Calculated properties

crystal	space group	functional	volume [Å³ per atom]
Pd5InGe	I4mm	DFT-r2SCAN	16.2
Hg3Zn2(CN)4Cl2	Cm	DFT-r2SCAN	26.5
NbReO6	R3	DFT-r2SCAN	13.7
MgSeO4	Cmmm	DFT-r2SCAN	10.0